Simulation summary

formula; symmetry; case; theory; ⁶⁹Ga quadrupolar coupling constant CQ [MHz]; N↑ − N↓ in the atom's Voronoi cell [electrons]
InGaZnO4; P2/m; Fe on Ga's site, Ga and Zn ordered in rows, charge 0, spin 5/2, about Cs symmetry, nucleus: Ga with 5 O at 1.87 to 2.17 Å, 3.31 Å from the atom with the most spin, mean of 2 alike; r2SCAN on HSE06 geometries; 10.1; 0.007
wurtzite GaN; P63mc; P on N's site, charge +1, spin 1/2, about C1 symmetry, nucleus: Ga with 3 N at 1.90 to 1.92 Å and 1 P at 2.29 Å, 2.29 Å from the atom with the most spin; DD-PBE0 on HSE06 geometries; 37.8; 0.048